DFT results

Task: estimate the r²SCAN ΔSCF result for a Ga atom (neighbours O at 1.85, 1.90, 1.97 and 2.02 Å; H at 1.72 Å; nearest metal Ga at 2.88 Å; 1.72 Å from the defect) at interstitial H (charge -1; as H on metal; nearest metals Ga at 1.7 Å, In at 2.0 Å, In at 2.7 Å, Ga at 3.1 Å and Ga at 3.1 Å) in a-InGaZnO₄ cooled at a rate of 270 × 10¹² K/s (remark: not checked against measurements; a learned potential made the glass; usually not the lowest form at this charge; without the cell's charged background, about 0.2 eV higher per unit of positive charge).
Answer: gallium 2p core-level binding energy minus its mean value in the film without defects 0.16 eV